Calculated properties

With DFT-PBE, we obtain for the (11-20) surface of Ga2Al3As3Sb2 (space group R3m) (6.2 Å film) an EA of 4.87 eV. Calculations on the (112̄0) facet of InAl₂As₃ (space group P3m1, No. 156) (4.1 Å thick film) with HSE06@PBE yield an EA of 3.35 eV. Calculations on a two-dimensional (2D) nanosheet of AgCrP₂Se₆ (space group C2, No. 5) (layer count 1) with rev-vdW-DF2 yield an EA of 4.66 eV. With HSE06@PBE, we obtain for a (010) film of CsRbAu2Se2 (about 11 Å thick (on the ordered crystal's own axes), with Na for the outermost Rb) an EA of 2.60 eV. With DFT-PBEsol, we obtain for the (112̄0) facet of In₂GaP₃ (space group P3m1, No. 156) (4.1 Å thick film) an EA of 3.72 eV. With DFT-PBEsol, we obtain for the (110) surface of MgO (space group Fm-3m) (10.5 Å film) an EA of 2.75 eV. Experimentally, MgO (Fm-3m) has an electron affinity of 1 eV. With DFT-PBE, we obtain for the (100) facet of Mg₅CdO₆ (space group C2/m, No. 12) (9.2 Å thick film) an EA of 3.44 eV. With DFT-PBE, we obtain for the (112̄0) facet of Ga₂NP (space group R3m, No. 160) (3.6 Å thick film) an EA of 3.42 eV. With RPBE, we obtain for the (100) facet of ZrTiO₄ (space group Pmma, No. 51) (3.9 Å thick film) an EA of 4.08 eV. Calculations on the (0001) facet of Ba₃GaN₃ (space group P6₃/m, No. 176) (5.7 Å thick film) with PBE0@PBE yield an EA of 1.40 eV. Calculations on the (110) facet of ScAlN₂ (space group P4/mmm, No. 123) (8.7 Å thick film) with DFT-PBE yield an EA of 2.25 eV. With vdW-DF-C09, we obtain for a two-dimensional (2D) nanosheet of Sn₃GeS₄Se₄ (space group P3m1, No. 156) (2-layer slab) (remark: doubtful) an EA of 5.86 eV. With DFT-PBEsol, we obtain for the (100) surface of Mg4ZnO5 (space group C2/m) (4.3 Å film) an EA of 3.84 eV. With revPBE, we obtain for the (010) facet of baddeleyite-type HfO₂ (5.2 Å thick film) an EA of 1.26 eV. In the lab, HfO2 (phase not stated) shows an electron affinity of 2.5 eV. With DFT-PBEsol, we obtain for the (112̄0) facet of CdHgS₂ (space group R3m, No. 160) (8.4 Å thick film) an EA of 4.76 eV. Calculations on the (110) surface of KF (space group Fm-3m) (20.6 Å film) with PBE+D3(BJ) yield an EA of 0.90 eV. With DFT (LDA), we obtain for a sheet of GaTe an EA of 3.84 eV. Calculations on the (112̄0) facet of GaAl₂As₃ (space group P3m1, No. 156) (4.0 Å thick film) with optB88-vdW yield an EA of 3.66 eV. With PBEsol+D3(BJ), we obtain for the (010) facet of HgZn₃S₄ (space group Cm, No. 8) (3.9 Å thick film) an EA of 3.51 eV. With DFT-PBEsol, we obtain for the (010) facet of sinoite (Si₂N₂O) (5.5 Å thick film) an EA of 3.84 eV. With DFT (LDA), we obtain for a sheet of W2S3Se (space group Cm) (2 layers) (remark: doubtful) an EA of 4.05 eV. With DFT-PBEsol, we obtain for the (001) facet of rock-salt LiCl (12.8 Å thick film) an EA of 1.13 eV. With DFT-PBEsol, we obtain for the (100) facet of Ga₂AlSbAs₂ (space group I4̄m2, No. 119) (4.1 Å thick film) an EA of 3.94 eV. Calculations on the (0001) facet of corundum-type In₂O₃ (space group R3̄c, No. 167) (14.6 Å thick film) with DFT-PBE yield an EA of 5.35 eV. Measurements on In2O3 (Ia-3) find an electron affinity of 4.5 eV.